Simulation summary

Fe2Pt (space group I4/mmm, no. 139) by PBEsol -> net spin moment 1.98 μB per atom
CrVO3 (space group R3c, no. 161), +3% [1-100]/[11-20] shear strain by LDA -> net spin moment 0.20 μB per atom